Calculated properties

Task: estimate the r2SCAN+rVV10 result for the reaction Si-H + HBr → Si-Br + H2 of one molecule with one Si-H bond in hydrogenated amorphous silicon carbonitride (SiCN:H) with 21% H (modelled as Si46N32C26H28) (at one 1.49 Å bond picked for a low transition state, with the attacked Si bonded to H at 1.49, N at 1.77, C at 2.01 and C at 2.08 Å, and the leaving H to 1 Si, before the molecule comes) (remark: the glass is a bond-switching model).
Answer: Bader effective charge of the Si being attacked 2.66 e and QTAIM charge of the leaving H atom -0.67 e

Task: estimate the r2SCAN+rVV10 result for the reaction Si-O + H2 → Si-H + H-O of one molecule with one Si-O bond in non-crystalline La₂Si₂O₇ (1.63 Å Si–O bond, the one site taken for a low TS, attacked Si neighbours 4 O, leaving O neighbours 1 Si and 2 La, 99° and 124° to the bond, FS) (remark: a learned potential made the glass; other bonds change too).
Answer: Bader effective charge of the Si being attacked 3.10 e, QTAIM charge of the leaving O atom -1.36 e, net Bader charge on the reacting molecule's attacking H -0.71 e and Bader charge on the transferred H atom 0.60 e

Task: estimate the r2SCAN+rVV10 result for the reaction Si-CH3 + CH3OH → Si-OCH3 + CH4 of one molecule with one Si-CH3 bond in amorphous SiC:H with a hydrogen content of 42 at.% (simulation cell Si₄₀C₄₄H₆₀) (typical Si–C bond of 1.89 Å, with 4 C around the attacked Si and 3 H plus 1 Si on the leaving C, at angles of 111°, 111° and 112° to the bond, after reaction) (remark: the glass is a bond-switching model).
Answer: Bader effective charge of the Si being attacked 2.85 e and Bader effective charge of the O atom originating from the molecule -1.40 e